Simulation summary

BaZn2GaAl in I4mm
functional: r²SCAN
resistivity × MFP, worst axis: 14.4 ×10⁻¹⁶ Ω m²

URhSn in P-62m
functional: r²SCAN
resistivity × MFP, worst axis: 62.0 ×10⁻¹⁶ Ω m²

Mg2FeRh3 in P4/mmm
functional: r²SCAN
resistivity × MFP, worst axis: 41.6 ×10⁻¹⁶ Ω m²

LaNi3AuGa in P2/m
functional: r²SCAN
resistivity × MFP, worst axis: 19.5 ×10⁻¹⁶ Ω m²